## the gas-phase reaction SiCl3(CH2CH2CH3) + cyclo[NHSiH2NHSiH2] → SiCl2(CH2CH2CH3)(NHSiH2NHSiH2Cl), second reactant: a molecular model of a silazane ring of two Si; surface modeled: silicon nitride
ωB97X-D3(BJ) results
Hirshfeld charge on the less positive Si at the reaction site in the product: 0.39 e
Hirshfeld charge on the more positive Si at the reaction site in the product: 0.40 e

## the gas-phase insertion SiF4 + SiCl2 → SiCl2FSiF3
ωB97X-D3(BJ) results
Hirshfeld charge on the less positive Si at the reaction site in the product: 0.35 e
Hirshfeld charge on the more positive Si at the reaction site in the product: 0.50 e